DFT results

Within PBEsol, the (110) surface of MgZrPtAg intermetallic (No. 216) (d_slab = 7.0 Å) is found to have a γ_surf of 1.39 J/m^2.
Within PBEsol, Zr₄CoNi intermetallic (No. 97) is found to have a density of states N(E) averaged over approximately EF ± 0.4 eV of 1.178 states/eV per atom.
Ta₂Mo₂CN (No. 164) was studied in MACE-MPA-0 (machine-learned potential), where its bulk elastic modulus equals 280 GPa.
Within HISS, a (001) film of Au2Cu (about 11 Å thick) (remark: doubtful) is found to have a density of states N(E) averaged over approximately EF ± 0.2 eV of 0.245 states/eV per atom.
Au substituting for Pt (site 2 of 3) in Pt3Al (P4/mbm) (1 in 24) was studied in rev-vdW-DF2, where its density of states N(E) averaged over approximately EF ± 0.4 eV equals 0.499 states/eV per atom.
Within r2SCAN, a mercury atom occupying an indium lattice site (11-fold site) in Pt₂In₃ intermetallic (No. 164) (1/18 substitution) is found to have an a-axis lattice constant of 4.562 angstrom, a cell parameter along the c axis of 5.585 angstrom, a mean dopant-site bond length (CN = 11) of 3.038 angstrom and a ΔV_atom/V_atom of 0.064 %.
Within LDA, the (100) surface of ordered Cd₀.₆Zn₀.₄S (No. 5) (d_slab = 4.5 Å) is found to have a valence band maximum below the vacuum level of 6.22 eV.
The (001) surface of zinc zirconium germanide (Zn₂ZrGe₂) (No. 63) (d_slab = 7.6 Å) was studied in r²SCAN+SOC, where its density of states N(E) averaged over approximately EF ± 0.2 eV equals 0.405 states/eV per atom.
Zr₇NbNi intermetallic (No. 42) was studied in r2SCAN, where its cell volume per atom equals 20.8 Å3/atom.
The neutral oxygen self-interstitial in hafnium oxide (Hf₄O) (No. 221) (40 atoms/cell) was studied in r2SCAN, where its maximum displacement of a host atom from its unrelaxed position equals 0.032 angstrom.
Within SevenNet-l3i5 (machine-learned potential), potassium sodium lead oxide (K₂Na₂PbO₄) (No. 12) is found to have a bulk elastic modulus of 40 GPa.
Y₃CuZn₂ intermetallic (No. 123) was studied in r2SCAN, where its density of states N(E) averaged over approximately EF ± 0.4 eV equals 0.725 states/eV per atom, its Hill-averaged shear modulus GH equals 36.38 GPa, its isotropic Young's modulus in the Voigt–Reuss–Hill (VRH) scheme equals 92.62 GPa, its elastic modulus C11 equals 108.0 GPa, its elastic modulus C12 equals 47.40 GPa and its elastic modulus C13 equals 48.91 GPa.
Neutral antisite niobium on the vanadium sublattice (site 2 of 2) in ordered VTa₀.₅Nb₀.₅O₄ (No. 35) (pure-element reservoirs, 24-atom supercell) was studied in r2SCAN (remark: doubtful), where its formation enthalpy equals 0.32 eV.
Within r2SCAN, the (001) surface of MoPd₁₂ intermetallic (No. 204) (d_slab = 3.7 Å) is found to have a density of states N(E) averaged over approximately EF ± 0.2 eV of 1.350 states/eV per atom.
Y₆C₂PS₃ (No. 12) was studied in PBEsol (remark: without LO-TO splitting), where its highest Γ-point phonon frequency equals 435 1/cm.
Within r2SCAN, Ni4CuAg2 (Cmcm) is found to have a cell volume per atom of 12.6 Å3/atom.
Within r2SCAN, a manganese atom occupying a silicon lattice site (site 1 of 3) in ordered Si₀.₅Ge₀.₅ (No. 186) (1/18 substitution) is found to have an a-axis lattice constant of 3.905 angstrom, a cell parameter along the c axis of 19.49 angstrom, a mean dopant-site bond length (CN = 4) of 2.443 angstrom and a ΔV_atom/V_atom of 0.721 %.
Within PET-MAD-S 1.6 (machine-learned potential), a neutral Pd-on-Ru antisite in Zr4RuPd (P4/mmm) (24-atom cell, from the pure elements) is found to have a formation enthalpy of 0.05 eV.
Within HSE06, lanthanum bismuth oxide (LaBiO₄) (No. 14) (remark: doubtful) is found to have a theoretical widest band gap in the vicinity of the Fermi level of 2.400 eV.
Within MS1, the (11-20) surface of GaAl3As2Sb2 (P3m1) (6.3 Å film) is found to have a theoretical band gap of 0.86 eV.
A cadmium atom occupying a calcium lattice site in BaCaLa₂Rh intermetallic (No. 10) (1/6 substitution) was studied in r2SCAN, where its ΔE_sub equals -0.22 eV.
Within PBEsol+DMFT, a lutetium atom occupying a titanium lattice site (site 2 of 2) in D024 TiPt₃ (No. 194) (1/8 substitution) is found to have a largest persistent d-electron local moment in the paramagnet of 0.048 Bohr magnetons and a max. instantaneous d moment of 1.558 Bohr magnetons.
Neutral antisite aluminum on the calcium sublattice (13-fold site) in Ca₃Ga₄Al₂ intermetallic (No. 12) (pure-element reservoirs, 27-atom supercell) was studied in HSE06 (remark: doubtful: it includes the strain energy of another functional's geometry), where its formation enthalpy equals 1.92 eV.
Within r2SCAN, I substituting for Te in Ag2CdGeSe2Te2 (Fmm2) (1 in 8) is found to have a theoretical energy of the lowest unoccupied state relative to the highest occupied state of 0.000 eV.
Within r2SCAN, a lanthanum atom occupying a titanium lattice site in Ti₃Ni₄ intermetallic (No. 148) (1/12 substitution) is found to have a cell parameter along the c axis of 5.037 angstrom, a mean dopant-site bond length (CN = 10) of 2.907 angstrom and a ΔV_atom/V_atom of 4.645 %.
The (112̄0) surface of HfAuAl intermetallic (No. 187) (d_slab = 11.0 Å) was studied in r2SCAN, where its density of states N(E) averaged over approximately EF ± 0.2 eV equals 0.686 states/eV per atom.
Within PBEsol, the (010) surface of thallium tantalum selenide (TlTaSe₃) (No. 62) (d_slab = 5.4 Å) is found to have a γ_surf of 0.41 J/m^2.
Within r²SCAN+rVV10, the (112̄0) surface of SrCoAsO₆ (No. 149) (d_slab = 4.9 Å) is found to have a valence band maximum below the vacuum level of 7.39 eV.
AuPS₂ (No. 6) was studied in rev-vdW-DF2, where its ΔHf equals -0.17 eV/atom.
Within r2SCAN, RbLiSnBr₃Cl₃ (No. 1) is found to have an enthalpy of mixing ΔH_mix from the P312 end members RbLiSnCl₆ and RbLiSnBr₆ of -0.544 meV/atom.
Sc₂Ir₃Sn₂ intermetallic (No. 160) was studied in MS2, where its density of states N(E) averaged over approximately EF ± 0.4 eV equals 0.399 states/eV per atom.
Within PBEsol, the (110) surface of Ta₄MoCr intermetallic (No. 123) (d_slab = 8.9 Å) is found to have an electron work function of 4.69 eV.